Calculated properties

1. ScAg₂ [I4/mmm], with the lattice vectors of ScCu₂: LDA average DOS within approximately ±0.2 eV of the Fermi level 0.329 states/eV per atom, average vF 5.620 10⁵ m/s
2. rhombohedral lanthanum orthoferrite [R-3c], ISPIN = 1: SCAN average DOS within approximately ±0.2 eV of the Fermi level 1.180 states/eV per atom, relative energy vs. the run started from ferromagnetic order 723.2 meV per Fe atom
3. T′-phase lanthanum copper oxide, with the lattice vectors of La₂PdO₄: PBEsol (remark: doubtful) average DOS within approximately ±0.2 eV of the Fermi level 0.142 states/eV per atom
4. ReNi₂Si [Fm-3m]: PBEsol average DOS within approximately ±0.2 eV of the Fermi level 1.180 states/eV per atom, average vF 2.540 10⁵ m/s, near-EF spin polarization -3.16 %
5. TaNiGeSi [Pmn2₁], with the lattice vectors of HfNiGeSi: LAK average DOS within approximately ±0.2 eV of the Fermi level 0.572 states/eV per atom
6. Co₂NiSn₂S₂ [C2/m]: LDA average DOS within approximately ±0.2 eV of the Fermi level 0.853 states/eV per atom, largest atomic spin magnetic moment 0.002 μB
7. TiCrN2 [P4/mmm], +2.4% biaxial strain in the (110) plane, other dimensions held: PBEsol average DOS within approximately ±0.2 eV of the Fermi level 0.391 states/eV per atom, average vF 5.067 10⁵ m/s, near-EF spin polarization 0.19 %, largest atomic spin magnetic moment 2.147 μB, average in-plane stress (tensile positive) 14.90 GPa
8. Cr3Si-type Nb₃Pt, biaxial ε∥ = +3%, (111) plane: SCAN average DOS within approximately ±0.2 eV of the Fermi level 1.145 states/eV per atom
9. Cu2ZrP2 [P-3m1], -1.2% uniaxial strain along [0001]: PBEsol average DOS within approximately ±0.2 eV of the Fermi level 0.139 states/eV per atom, strain energy Es 1.439 meV per atom
10. WMoSe₆ [P4/mmm]: LDA average DOS within approximately ±0.2 eV of the Fermi level 0.788 states/eV per atom
11. ZrCo₂ [Fd-3m]: PW91 average DOS within approximately ±0.2 eV of the Fermi level 1.229 states/eV per atom
12. TiTaW₆ [Pmmm], biaxial ε∥ = +1.6%, (001) plane: PBEsol average DOS within approximately ±0.2 eV of the Fermi level 0.511 states/eV per atom, strain energy Es 11.77 meV per atom, average in-plane stress (tensile positive) 7.572 GPa